First-principles data

amorphous zinc gallium tin aluminum oxide (Zn0.52Ga0.28Sn0.11Al0.09O1.295); r2SCAN meta-GGA (remark: a learned potential made the glass); static dielectric constant: 12.033
non-crystalline Al-O-N (42.9 at.% O and 14.3 at.% N, balance Al); r2SCAN meta-GGA (remark: a learned potential made the glass); static dielectric constant: 9.03; electronic dielectric constant: 3.19
non-crystalline S₀.₅₉Ge₀.₂₇Se₀.₁₄; r2SCAN meta-GGA (remark: a learned potential made the glass); static dielectric constant: 6.553
non-crystalline Sn₀.₅₂Ga₀.₂W₀.₁₉Zn₀.₀₉O₂; r2SCAN meta-GGA (remark: a learned potential made the glass); static dielectric constant: 13.824
amorphous Si56C31H7O6 at 2.171 g/cm³; r2SCAN meta-GGA (remark: a learned potential made the glass); static dielectric constant: 13.178
non-crystalline Si₀.₆B₀.₄O₁.₈; r2SCAN meta-GGA (remark: a learned potential made the glass); static dielectric constant: 3.634
amorphous La78Zr22 oxide; r2SCAN meta-GGA (remark: a learned potential made the glass); static dielectric constant: 25.507
amorphous Zr70Y22La8 oxide; r2SCAN meta-GGA (remark: a learned potential made the glass); static dielectric constant: 22.765
non-crystalline Al₀.₆₄Si₀.₂₉Mg₀.₀₇O₁.₆₁; r2SCAN meta-GGA (remark: a learned potential made the glass); static dielectric constant: 7.644
amorphous Si58Al24Zr18 oxynitride with 43% N; r2SCAN meta-GGA (remark: a learned potential made the glass); static dielectric constant: 9.609
non-crystalline Al₀.₇₈Mg₀.₂₂O₁.₃₉; r2SCAN meta-GGA (remark: a learned potential made the glass); static dielectric constant: 8.662
non-crystalline Hf₀.₄Ta₀.₂₃Te₀.₃₇O₂.₁₂; r2SCAN meta-GGA (remark: a learned potential made the glass); static dielectric constant: 18.837
non-crystalline SnZnInOx (Sn:Zn:In = 75:14:11); r2SCAN meta-GGA (remark: a learned potential made the glass); static dielectric constant: 15.160
non-crystalline Ge₀.₃₅S₀.₃₅Te₀.₃; r2SCAN meta-GGA (remark: a learned potential made the glass); static dielectric constant: 16.892
non-crystalline Zr₀.₅₇Nb₀.₄₃O₂.₂₁; r2SCAN meta-GGA (remark: a learned potential made the glass); static dielectric constant: 21.500
non-crystalline ZnSnOx (Zn:Sn = 65:35); r2SCAN meta-GGA (remark: a learned potential made the glass); static dielectric constant: 13.779
non-crystalline silicon-nitrogen-hydrogen (59 at.% Si, 9 at.% N and 32 at.% H, 2.355 g/cc); r2SCAN meta-GGA (remark: a learned potential made the glass); static dielectric constant: 15.322
non-crystalline GaInZnOx (Ga:In:Zn = 65:27:8); r2SCAN meta-GGA (remark: a learned potential made the glass); static dielectric constant: 14.230
non-crystalline Al₀.₇₁Hf₀.₁₈Si₀.₁₁O₁.₆₅; r2SCAN meta-GGA (remark: a learned potential made the glass); static dielectric constant: 9.118
amorphous Si18S51Se31; r2SCAN meta-GGA (remark: a learned potential made the glass); static dielectric constant: 5.083
non-crystalline Ta₀.₇₄Hf₀.₂₆O₂.₃₇; r2SCAN meta-GGA (remark: a learned potential made the glass); static dielectric constant: 20.215
non-crystalline Ta₀.₇₆Zr₀.₁₃Hf₀.₁₁O₂.₃₈; r2SCAN meta-GGA (remark: a learned potential made the glass); static dielectric constant: 18.135
amorphous Si66Al34 oxynitride with 65% N; r2SCAN meta-GGA (remark: a learned potential made the glass); static dielectric constant: 8.428
non-crystalline silicon boron oxynitride (B/(Si+B) = 0.44, N/(N+O) = 0.54); r2SCAN meta-GGA (remark: a learned potential made the glass); static dielectric constant: 5.894
amorphous Sn63Hf19Al10In8 oxide; r2SCAN meta-GGA (remark: a learned potential made the glass); static dielectric constant: 15.240
non-crystalline Hf₀.₅₁Zr₀.₂₄Si₀.₁₄Ta₀.₁₁O₂.₀₆; r2SCAN meta-GGA (remark: a learned potential made the glass); static dielectric constant: 17.805
non-crystalline Ga₀.₇₅Zn₀.₂₅O₁.₃₈; r2SCAN meta-GGA (remark: a learned potential made the glass); static dielectric constant: 11.534
non-crystalline Al₀.₆₇Hf₀.₁₇Mg₀.₁₆O₁.₅₁; r2SCAN meta-GGA (remark: a learned potential made the glass); static dielectric constant: 10.913
non-crystalline Si₀.₄₄La₀.₂₄Ti₀.₁₇Te₀.₁₅O₁.₈₈; r2SCAN meta-GGA (remark: a learned potential made the glass); static dielectric constant: 13.326
non-crystalline Hf₀.₆₃Si₀.₂La₀.₁₇O₁.₉₂; r2SCAN meta-GGA (remark: a learned potential made the glass); static dielectric constant: 16.833
non-crystalline Se-Ag (10 at.% Ag, balance Se); r2SCAN meta-GGA (remark: a learned potential made the glass); static dielectric constant: 15.070
non-crystalline silicon aluminum oxynitride (Al/(Si+Al) = 0.37, N/(N+O) = 0.54); r2SCAN meta-GGA (remark: a learned potential made the glass); static dielectric constant: 7.864